{"formula": "Bi1 F1 O2 Zn1", "sg": "P4mm", "xc": "r2SCAN shifted to the HSE06 gap with spin–orbit coupling", "calculated onset above band gap [eV]": 1.19, "onset of direct absorption at 10 per μm [eV]": 4.35, "direct absorption at 589 nm [per μm]": 0.00, "efficiency of an ideal solar cell 0.5 μm thick by direct absorption [%]": 0.5}
{"formula": "As1 Se3 Sn1", "sg": "P6₃mc", "case": "Mössbauer signal from 119Sn nuclei", "xc": "r2SCAN+rVV10", "isomer shift against CaSnO3 or SnO2 (Sn) [mm/s]": 2.59, "quadrupole splitting (Sn) [mm/s]": 0.04, "field gradient Vzz (Sn) [×10²¹ V/m²]": -0.48, "field gradient's asymmetry (Sn)": 0.00}
{"formula": "Ti3AuAl2", "sg": "Cmmm", "xc": "r²SCAN", "mean Bader basin volume (Ti) [Å³]": 12.2, "mean Bader basin volume (Au) [Å³]": 28.1, "mean Bader basin volume (Al) [Å³]": 16.7}
{"formula": "Hf₄TaN₄ (hafnium tantalum nitride)", "sg": "I4/m", "xc": "r²SCAN", "nearest neighbours (Hf–N) [Å]": 2.21, "nearest neighbours (Ta–N) [Å]": 2.22}
{"formula": "CaPd₂Ag₁₀ intermetallic", "sg": "Fmmm", "xc": "r²SCAN", "mean Bader charge (Ca) [e]": 1.48, "mean Bader charge (Pd) [e]": -0.34, "mean Bader charge (Ag) [e]": -0.08}
{"formula": "Ni1 O8 P2 Sr2", "sg": "P2₁/c", "xc": "HSE06", "calculated least direct gap [eV]": 5.55}
{"formula": "FrAgF₆ (francium silver fluoride)", "sg": "R3̄m", "xc": "HSE06", "calculated band gap [eV]": 3.53}
{"formula": "C₂₄H₁₆HgMn₂N₄S₆Sb₂", "sg": "P1̄", "xc": "r2SCAN+rVV10", "elastic constant (C44) [GPa]": 8.5, "elastic constant (C55) [GPa]": 6.5, "elastic constant (C66) [GPa]": 10.9, "elastic constant (C14) [GPa]": -2.3, "elastic constant (C15) [GPa]": -1.7, "elastic constant (C16) [GPa]": 3.0}